Relaxed structures from a DFT study of a free-standing (111) film of 5 cation layers cut from cubic (fluorite, Fm-3m) CeO2; with 3 HF taken up on each face per 51 Å² cell

They can include metastable forms, forms that only their symmetry keeps from distorting, and reference structures, such as a clean host or a free molecule. Many lattices were held, and may come from another functional. Learned potentials proposed many of the starting structures, and made any amorphous part.

A film (20 Ce, 6 F, 6 H and 40 O atoms), relaxed in r2SCAN+rVV10:
72
Lattice="7.6747 0 0 3.8374 6.6465 0 0 0 31.5" pbc="T T F"
H 3.856 1.311 6.994
H 4.63 2.654 6.994
O 4.736 1.698 7.171
F 2.078 1.046 7.291
F 3.973 4.326 7.291
H 3.876 6.625 7.538
O 7.543 0.077 8.486
F 9.458 3.404 8.638
O 5.853 3.355 8.971
O 7.697 6.548 8.97
Ce 1.93 1.086 9.425
Ce 3.864 4.434 9.426
Ce 5.663 1.164 9.47
Ce 7.612 4.469 9.585
O 3.728 2.279 10.203
O 7.749 2.149 10.292
O 9.688 5.511 10.293
O 5.612 5.624 10.265
O 5.697 1.145 11.775
O 7.627 4.459 11.799
O 1.944 1.104 11.882
O 3.856 4.412 11.878
Ce 3.814 2.23 12.62
Ce 7.67 2.21 12.605
Ce 9.597 5.549 12.602
Ce 5.723 5.56 12.636
O 7.632 0.022 13.382
O 5.765 3.318 13.418
O 9.556 3.351 13.384
O 7.69 6.642 13.415
O 3.808 2.229 14.967
O 7.679 2.216 14.967
O 9.591 5.541 14.978
O 5.732 5.561 14.955
Ce 5.743 3.329 15.747
Ce 3.831 0.009 15.75
Ce 7.655 0.01 15.75
Ce 9.58 3.337 15.754
O 1.895 1.105 16.546
O 5.754 1.124 16.523
O 3.841 4.449 16.534
O 7.645 4.436 16.534
O 3.853 0.023 18.086
O 5.719 3.315 18.117
O 9.603 3.348 18.083
O 11.471 6.644 18.119
Ce 1.887 1.106 18.865
Ce 5.76 1.117 18.898
Ce 7.652 4.435 18.881
Ce 3.833 4.455 18.895
O 7.694 2.253 19.623
O 5.782 5.561 19.619
O 3.79 2.207 19.702
O 9.535 5.521 19.726
O 1.776 1.041 21.235
O 5.852 1.155 21.208
O 3.913 4.517 21.208
O 7.566 4.386 21.298
Ce 3.776 2.197 21.916
Ce 9.501 5.502 22.031
Ce 7.702 2.231 22.074
Ce 5.768 5.579 22.075
O 3.861 0.118 22.529
O 2.017 3.31 22.529
F 5.621 3.262 22.864
O 11.381 6.588 23.015
H 0.04 0.041 23.963
F 7.813 2.34 24.209
F 5.919 5.62 24.21
O 8.574 4.967 24.328
H 8.469 4.011 24.505
H 7.694 5.354 24.506

A film (20 Ce, 6 F, 6 H and 40 O atoms), relaxed in r2SCAN+rVV10:
72
Lattice="7.6747 0 0 3.8374 6.6465 0 0 0 31.5" pbc="T T F"
H 7.634 1.296 6.981
H 6.858 2.638 6.98
O 6.753 1.682 7.155
F 1.738 1.032 7.282
F 7.521 4.311 7.279
H 7.619 6.618 7.526
O 3.953 0.067 8.474
F 2.04 3.393 8.624
O 5.642 3.345 8.96
O 3.798 6.539 8.964
Ce 1.891 1.076 9.416
Ce 7.632 4.423 9.413
Ce 5.834 1.153 9.461
Ce 3.884 4.458 9.576
O 7.768 2.271 10.191
O 3.748 2.138 10.285
O 9.48 5.5 10.283
O 5.886 5.613 10.255
O 5.801 1.134 11.767
O 3.869 4.45 11.788
O 1.875 1.094 11.873
O 7.641 4.401 11.874
Ce 3.827 2.2 12.597
Ce 7.682 2.222 12.613
Ce 5.775 5.549 12.627
Ce 9.572 5.538 12.593
O 3.863 0.017 13.373
O 1.948 3.34 13.377
O 5.724 3.307 13.41
O 11.483 6.628 13.409
O 7.687 2.227 14.948
O 5.775 5.547 14.948
O 3.821 2.204 14.977
O 9.571 5.53 14.967
Ce 1.921 3.327 15.747
Ce 5.749 3.319 15.745
Ce 11.503 6.643 15.729
Ce 3.842 0.002 15.753
O 1.898 1.093 16.531
O 5.773 1.108 16.516
O 3.848 4.449 16.52
O 7.659 4.426 16.543
O 3.856 0.023 18.083
O 1.943 3.327 18.077
O 5.727 3.299 18.106
O 11.488 6.642 18.116
Ce 1.899 1.092 18.85
Ce 5.769 1.101 18.892
Ce 3.84 4.45 18.9
Ce 7.668 4.435 18.876
O 7.697 2.258 19.642
O 5.784 5.531 19.61
O 3.808 2.207 19.7
O 9.558 5.511 19.695
O 1.795 1.02 21.179
O 5.859 1.117 21.202
O 7.594 4.401 21.292
O 3.9 4.527 21.259
Ce 3.767 2.155 21.912
Ce 7.727 2.266 22.003
Ce 9.557 5.527 22.082
Ce 5.783 5.575 22.083
O 1.983 3.214 22.529
O 3.827 0.095 22.586
F 5.629 3.176 22.807
O 7.666 0.126 23.022
H 3.835 6.565 23.969
F 9.568 5.335 24.21
F 5.783 5.35 24.206
O 7.693 3.353 24.318
H 6.92 3.914 24.52
H 8.467 3.922 24.495

A film (20 Ce, 6 F, 6 H and 40 O atoms), relaxed in r2SCAN+rVV10:
72
Lattice="7.6747 0 0 3.8374 6.6465 0 0 0 31.6" pbc="T T F"
H 6.879 2.724 7.048
H 8.426 2.731 7.022
O 7.654 3.292 7.224
F 1.887 1.293 7.337
F 5.779 1.31 7.333
H 3.835 0.08 7.575
O 7.679 6.519 8.522
F 2.042 3.468 8.738
O 5.687 3.431 9.014
O 3.844 6.55 8.959
Ce 1.887 1.07 9.461
Ce 5.788 1.118 9.461
Ce 7.618 4.379 9.541
Ce 3.904 4.49 9.632
O 3.771 2.118 10.285
O 7.751 2.244 10.252
O 9.486 5.527 10.341
O 5.875 5.624 10.365
O 5.786 1.133 11.849
O 3.862 4.438 11.844
O 1.887 1.113 11.934
O 7.649 4.387 11.903
Ce 3.831 2.196 12.644
Ce 7.677 2.21 12.669
Ce 9.576 5.543 12.652
Ce 5.772 5.552 12.694
O 3.856 0.003 13.43
O 1.943 3.344 13.439
O 5.728 3.317 13.467
O 11.49 6.623 13.461
O 3.824 2.199 15.025
O 7.684 2.219 15.005
O 5.771 5.548 15.013
O 9.574 5.535 15.024
Ce 3.842 0.001 15.81
Ce 1.921 3.326 15.799
Ce 5.748 3.317 15.802
Ce 11.502 6.642 15.791
O 1.899 1.095 16.588
O 5.77 1.107 16.577
O 3.846 4.444 16.577
O 7.661 4.424 16.596
O 3.855 0.02 18.14
O 1.941 3.326 18.135
O 5.726 3.299 18.163
O 11.488 6.64 18.171
Ce 1.898 1.091 18.907
Ce 5.768 1.1 18.949
Ce 7.667 4.433 18.932
Ce 3.838 4.447 18.957
O 7.696 2.255 19.698
O 5.782 5.53 19.667
O 3.807 2.205 19.757
O 9.558 5.51 19.752
O 1.794 1.018 21.236
O 5.858 1.116 21.259
O 7.593 4.399 21.349
O 3.899 4.524 21.316
Ce 3.766 2.153 21.969
Ce 7.726 2.264 22.06
Ce 9.556 5.525 22.139
Ce 5.782 5.573 22.14
O 3.826 0.093 22.643
O 1.982 3.212 22.586
F 5.628 3.174 22.863
O 7.665 0.124 23.079
H 3.834 6.563 24.025
F 5.782 5.349 24.264
F 9.567 5.332 24.267
O 7.691 3.353 24.376
H 6.918 3.913 24.578
H 8.466 3.921 24.552

A film (20 Ce, 6 F, 6 H and 40 O atoms), relaxed in r2SCAN+rVV10:
72
Lattice="7.6747 0 0 3.8374 6.6465 0 0 0 31.5" pbc="T T F"
H 9.64 4.597 7.006
H 10.422 5.932 6.979
O 10.521 4.982 7.181
F 5.905 0.989 7.295
F 7.867 4.352 7.292
H 5.827 3.283 7.533
O 5.651 3.393 8.479
F 0.19 0.036 8.695
O 3.76 0.055 8.917
O 1.981 3.212 8.973
Ce 5.711 1.102 9.418
Ce 7.702 4.456 9.419
Ce 3.767 4.409 9.498
Ce 2.006 1.137 9.591
O 7.561 2.208 10.242
O 9.66 5.592 10.21
O 3.974 2.278 10.322
O 5.695 5.454 10.299
O 1.939 1.127 11.804
O 7.713 4.447 11.806
O 5.749 1.08 11.888
O 3.791 4.432 11.86
Ce 7.657 2.223 12.601
Ce 5.754 5.524 12.613
Ce 9.593 5.546 12.623
Ce 3.859 2.225 12.651
O 0.027 0.013 13.395
O 5.771 3.337 13.389
O 9.577 3.309 13.421
O 7.652 6.641 13.417
O 3.85 2.226 14.97
O 7.662 2.215 14.981
O 5.747 5.53 14.974
O 9.603 5.544 14.967
Ce 7.677 6.643 15.748
Ce 7.674 0.004 15.755
Ce 5.762 3.325 15.768
Ce 9.587 3.327 15.756
O 1.936 1.102 16.537
O 5.738 1.109 16.541
O 7.67 4.446 16.534
O 3.843 4.426 16.552
O 7.655 0.02 18.091
O 5.786 3.311 18.121
O 9.565 3.335 18.093
O 7.696 6.633 18.128
Ce 1.938 1.098 18.872
Ce 5.739 1.107 18.903
Ce 3.846 4.428 18.887
Ce 7.668 4.449 18.906
O 3.808 2.246 19.627
O 5.715 5.552 19.63
O 7.706 2.198 19.711
O 9.64 5.514 19.731
O 2.049 1.034 21.242
O 5.646 1.145 21.216
O 7.589 4.509 21.217
O 3.932 4.377 21.309
Ce 7.723 2.189 21.924
Ce 9.674 5.494 22.041
Ce 3.798 2.223 22.084
Ce 5.731 5.571 22.084
O 7.639 0.108 22.54
O 9.483 3.302 22.539
F 5.88 3.253 22.875
O 7.792 6.58 23.024
H 3.784 0.032 23.972
F 3.688 2.335 24.217
F 5.579 5.612 24.217
O 2.918 4.963 24.348
H 3.024 4.007 24.521
H 3.799 5.349 24.521
